The removal of one surface atom as Ir(g) on initially bare Ir(100), after adsorbing 6.8 F per nm² (1.18 nm² cell) was studied in r2SCAN+rVV10 (remark: not checked against measurements; an upper bound), where its minimum removal energy over the sites sampled, any ligands coming from the surface equals 8.00 eV.

The removal of one surface atom as SiF(g) on Si(111), with one OH on each top Si atom, after replacing 0.9 OH per nm² by F (1.15 nm² cell) was studied in RPBE//r2SCAN+rVV10 (remark: not checked against measurements; an upper bound), where its minimum removal energy over the sites sampled, any ligands coming from the surface equals 5.09 eV.

Within RPBE//r2SCAN+rVV10, the removal of one surface atom as GeF2(g) on Cl-terminated Ge(100)-(2×1), one Cl per dimer atom, after substituting F for 6.3 Cl per nm² (1.28 nm² cell) (remark: not checked against measurements; an upper bound) is found to have a minimum removal energy over the sites sampled, any ligands coming from the surface of 1.34 eV.

The removal of one surface atom as CCl4(g) on 4H-SiC(0001) with each top Si singly capped by H, 9.2 H per nm² of which are replaced by Cl (0.98 nm² cell) was studied in RPBE//r2SCAN+rVV10 (remark: not checked against measurements; a rebuilt layer, which a real surface needn't reach; an upper bound; on the hexagonally stacked one of this polytype's two terraces), where its minimum removal energy over the sites sampled, any ligands coming from the surface equals 9.46 eV.

Within HSE06//r2SCAN+rVV10, the removal of one surface atom as GeCl(g) on 6.5 Cl atoms nm⁻² on initially bare Si₀.₅Ge₀.₅(100) with p(2×2) buckled dimers (1.23 nm² cell) (remark: not checked against measurements; an upper bound; one random arrangement of the alloy) is found to have a minimum removal energy over the sites sampled, any ligands coming from the surface of 4.82 eV.